r2SCAN on r2SCAN+rVV10 geometries predicts that a free-standing (100) film of 3 cation layers cut from polar orthorhombic (Pmn21) HfO2 (indexed on a 3.4 × 5.1 × 3.8 Å cell, bare) (remark: not checked against measurements) has a bulk energy of the parent phase with respect to monoclinic P21/c bulk of 125.0 meV per cation.